compound	symmetry	system	theory	remark	result	measured
wurtzite ZnO	P63mc	+0.5% uniaxial strain along [1-100]	optB88-vdW	-	strain energy per atom 0.113 meV per atom; tension-positive uniaxial stress 0.569 GPa	-
TiScB4	Immm	-	PBEsol	-	atomic volume 9.1 Å^3/atom	-
Ca2RhCuGa	Imm2	at 0.5 GPa	PBEsol	-	atomic volume 19.9 Å^3/atom	-
ordered GaAs0.6Sb0.4	R3m	-	HISS	-	theoretical bandgap energy 0.49 eV	GaAs0.6Sb0.4 (alloy, F-43m): band gap 0.95 eV (298 K, E0 transition; flash-evaporated films and bulk samples, optical measurement)
Al4Nb2Sc	I4/mmm	-	SevenNet-0 (machine-learned potential)	-	atomic volume 18.1 Å^3/atom	-
ZnNa3F6	R3	-	BEEF-vdW	doubtful: the average over energy may be far from the value at the Fermi level itself, and can even change the other way	density of states N(E) averaged over approximately EF ± 0.2 eV 1.168 states/eV per atom	-
BaSb2Al2O7	R32	ε_[11-20] = -2.4%, uniaxial	PET-OMat-S (machine-learned potential)	-	atomic volume 17.7 Å^3/atom	-
Sc2AgAl	P4/mmm	-	vdW-DF2	-	atomic volume 20.8 Å^3/atom	-
YAgSeS	P3m1	1 + 1 superlattice	PET-OMAD-S (machine-learned potential)	-	atomic volume 23.5 Å^3/atom	-
Sc2S3	C2/m	-0.75% uniaxial strain along [010]	r2SCAN	-	strain energy per atom 0.453 meV per atom; tension-positive uniaxial stress -0.913 GPa	-
ordered V2Si0.25Ge0.75	P422	-	MACE-MPA-0 (machine-learned potential)	-	lowest zone-center optical phonon frequency (negative if imaginary) 71.40 cm-1	-
ordered ZrRhAs0.5P0.5	P-4m2	-	LDA	doubtful: it includes the strain energy of another functional's geometry	formation energy per atom -1.07 eV/atom	-
ordered Mo1.5W0.5N	Pmm2	ε_[001] = +2%, uniaxial	LDA	-	density of states N(E) averaged over approximately EF ± 0.2 eV 0.389 states/eV per atom	-
Sn4S5	I4/m	-	HSE06	-	bulk modulus B0 50 GPa	-
Cs2SrCdCl6	Fm-3m	-	DD-RSH-CAM	-	theoretical min. direct gap 7.485 eV	-
hexagonal VSi2	-	-	RPA@r2SCAN	-	formation energy per atom -0.40 eV/atom	formation enthalpy -122 kJ/mol (298 K, Knudsen effusion mass spectrometry)
Cd2Cu2Ba2S5	C2/m	-	PBEsol	-	transverse elastic wave velocity in the polycrystal 2.110 km/s; ΘD (elastic) 249.5 K	-
Ni10SnMn	C2/m	-	HSEsol	-	density of states N(E) averaged over approximately EF ± 0.4 eV 0.284 states/eV per atom; spin polarization near the Fermi level -19.09 %; largest atomic spin magnetic moment 4.011 μB	-
InCo2Cr	Fm-3m	-	PBEsol	-	lowest zone-center optical phonon frequency (negative if imaginary) 199.2 cm-1	-
FeCa4	Pm-3m	fixed Ca4Pt cell	r2SCAN	without LO-TO splitting	highest optical phonon frequency at Γ 227 cm-1	-
33R-SiC	R3m	+1% biaxial strain in the (11-20) plane	PBEsol	-	perpendicular strain ε⊥ along the (11-20) normal -0.326 %	-
In2Ga2SeS2Te	Cm	-	rVV10	doubtful: the gap is so narrow that the bands may be inverted	harmonic mean of the directional hole effective masses 0.163 m_0	-
AgCuTi4Zr6	I4/mmm	-	optB86b-vdW	-	density of states N(E) averaged over approximately EF ± 0.4 eV 1.189 states/eV per atom	-
PtSrO3	Cmcm	-	PBEsol	-	ΘD (elastic) 412.0 K	-
NaO	P6_3/mmc	under an applied pressure of 3 GPa	PBEsol	-	εs 6.2	-
CsBrF6	R-3m	(11-20)-plane biaxial strain: +0.75%	SG4	-	theoretical min. direct gap 4.007 eV	-
RhCdTlCl6	P312	+1% (10-10) biaxial strain, out-of-plane dimension fixed	r2SCAN	-	lowest zone-center optical phonon frequency (negative if imaginary) 31.13 cm-1	-
FeYO3	R-3c	-	r2SCAN+SOC	-	density of states N(E) averaged over approximately EF ± 0.2 eV 0.130 states/eV per atom; largest atomic spin magnetic moment 4.149 μB; magnitude of the largest atomic orbital magnetic moment 0.013 μB	-
TiPbF6	Fm-3m	-	vdW-DF-cx	-	lowest zone-center optical phonon frequency (negative if imaginary) -69.38 cm-1	-
CuPd2Zn	Fm-3m	-	CHGNet 0.3.0 (machine-learned potential)	-	lowest zone-center optical phonon frequency (negative if imaginary) 113.3 cm-1	-
Fe3Cd2Si	R-3m	(0001)-plane biaxial strain: +2.4%	r2SCAN	-	atomic volume 15.2 Å^3/atom	-
In5PAs4	I-4m2	+2.4% biaxial strain in the (001) plane, other dimensions held	GFN1-xTB (tight binding)	-	lowest zone-center optical phonon frequency (negative if imaginary) 31.47 cm-1	-